- clean monoclinic HfO2(-111) slab, surface O atom (bonded to 3 Hf, and to O of the adsorbate; 0.7 Å below the adsorbate-free surface's top heavy atom) beside adsorbed atomic O, coverage 0.76 × 10¹⁴ cm⁻²: HSE06 ΔSCF on r2SCAN+rVV10 geometries (remark: its lab check passed, but had no case like this; less sure, as electrons probably drifted into a level that the hole pulls down) core-level O 1s binding energy (from the vacuum level of the adsorbate-free surface, calibrated to one measured line) 537.92 eV, core-level O 1s binding-energy shift (relative to the substrate's own line) 2.43 eV
- InGaZnO4 (R3m) with Ti on 25% of the Zn sites (3.1×10²¹ cm⁻³), crystal with Ga and Zn in separate layers, periodic array of neutral dopants, at the undoped r2SCAN lattice, site symmetry m, no spin-orbit coupling: r²SCAN (remark: the same calculation in HSE06 missed its lab check; another form is close in energy, and other methods may prefer it) optical effective mass along c (undoped host with as many electrons in rigid bands) 1.01 m_e, optical effective mass perpendicular to c (undoped host with as many electrons in rigid bands) 0.561 m_e
- monolayer of MoS2, then modified (S replaced by F: 1.4 per nm²), recoil ejection of MoF from the surface, kick along the outward normal to the group MoF as a whole with ligands that it shared with its neighbours, which has 5 Mo-S and 2 F-Mo bonds to the surface and whose Mo lies 1.58 Å below the highest atom, 1.40 nm² cell at 0 K, one trajectory after a recoil of 15.72 eV: r2SCAN molecular dynamics rise of the MoF (at 10.24 fs) 0.51 Å, rise of the MoF (at 22.61 fs) 1.01 Å, rise of the MoF (at 40.31 fs) 1.57 Å, rise of the MoF (at 54.83 fs) 2.01 Å, rise of the MoF (at 73.6 fs) 2.56 Å, rise of the MoF (at 91.1 fs) 3.05 Å
- SiH3N(CH3)2* → N(CH3)2* + SiH3* on Mo-precovered, Si-terminated Mo3Si(110) (17.7 Mo/nm²), supercell area of 1.35 nm²: rev-vdW-DF2 (remark: this method missed its lab check on clean surfaces' barriers; it may split as it lands; further bonds break past the saddle) activation barrier from the adsorbed reactant 0.17 eV
- amorphous In-Ga-Zn oxide (In:Ga:Zn = 3:2:1), O atom (bonded to 2 In and 2 Ga; 3.36 Å from the defect) at an O vacancy holding one H (charge -1; as H on metal; the missing O was bonded to 1 In, 1 Ga and 1 Zn; nearest metals In at 1.7 Å, Ga at 1.8 Å, Ga at 2.7 Å, Ga at 3.1 Å and In at 3.7 Å): LAK on r2SCAN geometries (remark: such values missed their lab check; a learned potential made the glass; metals trap two of the electrons, and in HSE06 such forms are almost never as stable as charge +1; includes a lasting rearrangement of the glass) quadrupole coupling C_Q of ¹⁷O 3.61 MHz
- α-cristobalite SiO2(101) with 4.9 single silanols per nm², band of the antisymmetric deformation of CH3 bonded to N (12 modes per cell) at the reacting site after the step Zn-O-H* + Hf(NMe2)4 → Zn-O-Hf(NMe2)3* + HNMe2 (earlier: ZnMe2 binds at O-H and loses Me as CH4, then H2O replaces the grafted group's Me with OH, releasing CH4), 1.6 nm² cell: PBEsol (remark: not checked against measurements; the product may have lower forms) infrared intensity (per cell, field normal to the surface) 32 km/mol
- Sc (space group P63/mmc), cleavage on the (10-11) plane, cut between atomic planes 2.10 Å apart: r²SCAN (remark: a lower, probably false magnetic state was set aside) rigid separation energy (at a rigid opening of 0.15 Å) 0.034 J/m², rigid separation energy (at a rigid opening of 0.3 Å) 0.121 J/m², rigid separation energy (at a rigid opening of 0.45 Å) 0.246 J/m², rigid separation energy (at a rigid opening of 0.6 Å) 0.395 J/m², rigid separation energy (at a rigid opening of 0.8 Å) 0.617 J/m², rigid separation energy (at a rigid opening of 0.94 Å) 0.779 J/m²
- gas-phase channel e⁻ + MoCl5·C5H5N → MoCl5⁺ + C5H5N + 2 e⁻, py: pyridine: B2GP-PLYP-D3(BJ)//ωB97X-D3(BJ) (remark: not checked against measurements) thermochemical threshold energy at 0 K 10.12 eV
- aqueous-phase deprotonation step [TiO(H2PO4)2(H2O)3] → [Ti(H2PO4)2(OH)3(H2O)]⁻ + H⁺, ligand, in any protonation state: phosphate: LC-ωPBE-D3(BJ)/SMD//B3LYP-D4 with no outer waters and a literature proton hydration energy (remark: the same calculation in ωB97M-V/SMD missed its lab check; the method's mean absolute error on like measurements is 4.1 log units) pKa at 25 °C 2.9
- Si2CN4 (space group Aea2), Ba on C's site: HSE06 (remark: this charge state isn't settled) distance from the Ba atom to its nearest neighbour, N (charge +1) 2.67 Å, displacement of the Ba atom from the lattice site (charge +1) 2.04 Å, distance from the Ba atom to its nearest neighbour, N (charge -1) 2.46 Å, displacement of the Ba atom from the lattice site (charge -1) 1.90 Å, distance from the Ba atom to its nearest neighbour, N (charge -2) 2.27 Å, displacement of the Ba atom from the lattice site (charge -2) 1.71 Å
- Si (space group Fd-3m), Si vacancy at the Frank partial of vacancy type, Burgers vector 1/3⟨111⟩, line along ⟨110⟩, fault plane (111), core structure: 5/7 ring, with every atom fourfold, one defect per 15.4 Å of line: HSE06 on r2SCAN geometries (remark: the same calculation in r2SCAN missed its lab check; may include the metastable core's own relaxation) binding energy to the dislocation (positive if they attract, charge 0) 2.85 eV, binding energy to the dislocation (positive if they attract, charge +1) 3.19 eV, binding energy to the dislocation (positive if they attract, charge -1) 2.90 eV
- cubic BN (F-43m) with a 6.25% C fraction on the N sublattice (5.3×10²¹ cm⁻³), periodic dopants in charge state q = 0, undoped lattice parameters from r2SCAN, w/o SOC: HSE06 on r2SCAN geometries (remark: not checked against measurements) Fermi level below the valence band edge (undoped host with as many holes in rigid bands) 0.521 eV, density of states at the Fermi level (undoped host with as many holes in rigid bands) 1.6e+22 per eV per cm³
- pristine Au(111), ordered monolayer of the sulfonic acid C18H38O3S (R-SO3H → RSO3* + ½ H2, R = octadecyl), molecular coverage 3.43 nm⁻², 1 per periodic cell: rev-vdW-DF2 (remark: this kind of calculation missed its lab check; such tilts were far too large; without the herringbone reconstruction) tilt of the tails from the surface normal 52 degrees
- monoclinic HfO2, space group P21/c, with Ba on 6.25% and Ta on 12.5% of cation sites, zero pressure, one Hf26Ta4Ba2O64 SQS: r²SCAN (remark: not checked against measurements) energy relative to the polar Pca21 phase -70.1 meV per formula unit
- the reaction cyclo[CH2CH2CH2CH2CH2CH2CH2CH2]* → cyclo[CH2CH2CH2CH2CH2CH2CH2CH]* + H* on Ir(100): harmonic transition-state theory on optB88-vdW//rev-vdW-DF2 (remark: the same calculation in rev-vdW-DF2 missed its lab check on barriers) log10 of the forward rate constant in s⁻¹ (200 °C) 8.0, log10 of the forward rate constant in s⁻¹ (300 °C) 8.8, log10 of the forward rate constant in s⁻¹ (400 °C) 9.4, log10 of the backward rate constant in s⁻¹ (300 °C, per site at unit coverages) 6.5, log10 of the reaction probability per collision from the gas (300 °C) 0.0
- Zn-doped 4H-SiC (P6₃mc, 1.3×10²¹ cm⁻³, 2.78% of Si sites substituted), neutral dopant in a periodic supercell, hexagonal site with 4 C neighbors, undoped r2SCAN lattice parameters, 3m site symmetry, without SOC: HSE06 on r2SCAN geometries (remark: not checked against measurements) computed band gap of the undoped host 3.137 eV